We ran DFT (LDA) on Pb2Sn2HgS5 (space group Cm) (Cm order with 50% unlike pairs) (remark: doubtful: it includes the strain energy of another functional's geometry) and found that its total energy with respect to the Cm configuration with 14% unlike-atom pairs is 0.026 meV per atom.